Computed values

At the harmonic transition-state theory on optB88-vdW//rev-vdW-DF2 level, the reaction Al(acac)* → Al* + acac* on Ru(10-15) (acac: acetylacetonate) (remark: the same calculation in rev-vdW-DF2 missed its lab check on barriers; the barrier may be too low, as DFT didn't follow the whole path) shows a log10 of the rate constant of the forward reaction in s⁻¹ at 200 °C of 0.8, a log10 of the rate constant of the forward reaction in s⁻¹ at 300 °C of 3.0, a log10 of the rate constant of the forward reaction in s⁻¹ at 400 °C of 4.4 and a log10(k_rev/s⁻¹) at 300 °C, per site at unit coverages of 6.3.
At the harmonic transition-state theory on rev-vdW-DF2 level, *Al(CH3)2 + *TaBr5 → *Al(CH3)2Br + *TaBr4 on Al-terminated Al3Ta(110) (remark: this method missed its lab check on barriers; a lower minimum lies just before the saddle) shows a log10 of the forward rate constant in site⁻¹ s⁻¹ at 200 °C and unit coverages of 13.0, a log10 of the forward rate constant in site⁻¹ s⁻¹ at 300 °C and unit coverages of 13.1 and a log10 of the forward rate constant in site⁻¹ s⁻¹ at 400 °C and unit coverages of 13.1.
At the harmonic transition-state theory on optB88-vdW//rev-vdW-DF2 level, the reaction AlH(N(CH3)2)2* → AlH(N(CH3)2)* + N(CH3)2* on Al-terminated RuAl(100) (remark: the same calculation in rev-vdW-DF2 missed its lab check on barriers) shows a log10 of the rate constant of the forward reaction in s⁻¹ at 200 °C of 0.6, a log10 of the rate constant of the forward reaction in s⁻¹ at 300 °C of 2.9, a log10 of the rate constant of the forward reaction in s⁻¹ at 400 °C of 4.5, a log10(k_rev/s⁻¹) at 300 °C, per site at unit coverages of 9.7 and a log10 of the fraction of gas-phase collisions with the surface that lead to reaction at 300 °C of 0.0.
At the harmonic transition-state theory on optB88-vdW//rev-vdW-DF2 level, the reaction Al(CH3)3Cl* → Al(CH3)2Cl* + CH3* on Co(0001) (remark: the same calculation in rev-vdW-DF2 missed its lab check on barriers; a bond is so stretched that an adsorbate may be little more than its pieces; a reactant or product has no intact minimum) shows a log10 of the rate constant of the forward reaction in s⁻¹ at 200 °C of 12.2, a log10 of the rate constant of the forward reaction in s⁻¹ at 300 °C of 12.2 and a log10 of the rate constant of the forward reaction in s⁻¹ at 400 °C of 12.2.
According to harmonic transition-state theory on r2SCAN+rVV10//rev-vdW-DF2, loss of one Cl atom from adsorbed SiCl3CH3 to the surface, forming SiCl2CH3* and Cl*, on Si-terminated NiSi2(111) (remark: the same calculation in rev-vdW-DF2 missed its lab check on barriers) has a log10 of the rate constant of the forward reaction in s⁻¹ at 200 °C of 3.5, a log10 of the rate constant of the forward reaction in s⁻¹ at 300 °C of 5.0, a log10 of the rate constant of the forward reaction in s⁻¹ at 400 °C of 6.0, a log10(k_rev/s⁻¹) at 300 °C, per site at unit coverages of -3.9 and a log10 of the fraction of gas-phase collisions with the surface that lead to reaction at 300 °C of -7.8.
At the harmonic transition-state theory on rev-vdW-DF2 level, decomposition of surface-bound Rh(CO) to Rh* and CO* on Al/Rh-terminated RhAl (110) (remark: this method missed its lab check on barriers) shows a log10 of the rate constant of the forward reaction in s⁻¹ at 200 °C of 8.1, a log10 of the rate constant of the forward reaction in s⁻¹ at 300 °C of 8.8, a log10 of the rate constant of the forward reaction in s⁻¹ at 400 °C of 9.4 and a log10(k_rev/s⁻¹) at 300 °C, per site at unit coverages of 10.4.
According to harmonic transition-state theory on RPBE//rev-vdW-DF2, the reaction Rh(CO)* → Rh* + CO* on Rh(111) precovered with 9.9 AlCl per nm² (simulation cell of 1.01 nm² in the surface plane) (remark: the surface itself rearranges; the layer rearranges into a higher form than its reference, and a lower one may exist) has a log10 of the rate constant of the forward reaction in s⁻¹ at 200 °C of -4.0, a log10 of the rate constant of the forward reaction in s⁻¹ at 300 °C of -0.8 and a log10 of the rate constant of the forward reaction in s⁻¹ at 400 °C of 1.5.
At the harmonic transition-state theory on r2SCAN+rVV10//rev-vdW-DF2 level, the reaction CH2CH(CH2)O* → CH2CHCH2* + O* on Mo(321) (remark: the same calculation in rev-vdW-DF2 missed its lab check on barriers) shows a log10 of the rate constant of the forward reaction in s⁻¹ at 200 °C of 11.1, a log10 of the rate constant of the forward reaction in s⁻¹ at 300 °C of 11.5, a log10 of the rate constant of the forward reaction in s⁻¹ at 400 °C of 11.8 and a log10(k_rev/s⁻¹) at 300 °C, per site at unit coverages of -4.3.
At the harmonic transition-state theory on rev-vdW-DF2 level, the reaction Ti(HBr)(NH2)Br* → Ti(NH2)Br* + HBr* on N/Ti-terminated TiN(100) (remark: this method missed its lab check on barriers; freeing the products takes more than this barrier; a reactant or product has no intact minimum) shows a log10 of the rate constant of the forward reaction in s⁻¹ at 200 °C of 11.4, a log10 of the rate constant of the forward reaction in s⁻¹ at 300 °C of 11.7 and a log10 of the rate constant of the forward reaction in s⁻¹ at 400 °C of 11.9.
At the harmonic transition-state theory on r2SCAN+rVV10//rev-vdW-DF2 level, the chlorine-transfer step Cp2ScCl* + Al(C2H5)2* → Cp2Sc* + Al(C2H5)2Cl* on Al3Sc(111) with Al/Sc termination (remark: the same calculation in rev-vdW-DF2 missed its lab check on barriers; the path may rise further; only an estimate, as no saddle converged) shows a log10 of the forward rate constant in site⁻¹ s⁻¹ at 200 °C and unit coverages of 5.8, a log10 of the forward rate constant in site⁻¹ s⁻¹ at 300 °C and unit coverages of 6.7, a log10 of the forward rate constant in site⁻¹ s⁻¹ at 400 °C and unit coverages of 7.4 and a log10(k_rev/s⁻¹) at 300 °C, per site at unit coverages of 7.6.
At the harmonic transition-state theory on optB88-vdW//rev-vdW-DF2 level, SiIN(C(CH3)(NCH(CH3)2))(CH(CH3)2)* → iPr-amd* + SiI* on the Ni-terminated δ-Ni2Si(100) surface (axes b < a < c) (iPr-amd: N,N'-diisopropylacetamidinate) (remark: the same calculation in rev-vdW-DF2 missed its lab check on barriers; the surface itself rearranges; the barrier may be too low, as DFT didn't follow the whole path) shows a log10 of the rate constant of the forward reaction in s⁻¹ at 200 °C of 3.7, a log10 of the rate constant of the forward reaction in s⁻¹ at 300 °C of 5.2 and a log10 of the rate constant of the forward reaction in s⁻¹ at 400 °C of 6.2.
At the harmonic transition-state theory on rev-vdW-DF2 level, the reaction SiOH* → OH* + Si* on Mo/Si-terminated tetragonal MoSi2(110) (remark: this method missed its lab check on barriers; the barrier may be too low, as DFT didn't follow the whole path) shows a log10 of the rate constant of the forward reaction in s⁻¹ at 200 °C of 4.8, a log10 of the rate constant of the forward reaction in s⁻¹ at 300 °C of 6.2, a log10 of the rate constant of the forward reaction in s⁻¹ at 400 °C of 7.1 and a log10(k_rev/s⁻¹) at 300 °C, per site at unit coverages of 7.0.